Calculated properties

## clean W(100) surface, one impact of a neutral 15 eV He atom, θ = 0° from the surface normal, impact parameters b1 = 1.41 Å and b2 = 1.74 Å (both top-layer W), T_slab = 0 K, depth = 0 at the topmost host atom, negative above
r2SCAN molecular dynamics results
remark: one trajectory, not a mean
kinetic energy of the slab (at 0.5 fs): 0.00 eV
kinetic energy of the slab (at 2.9 fs): 0.00 eV
kinetic energy of the slab (at 5.4 fs): 0.00 eV
kinetic energy of the slab (at 7.8 fs): 0.00 eV
kinetic energy of the slab (at 10.5 fs): 0.01 eV
kinetic energy of the slab (at 13.5 fs): 0.05 eV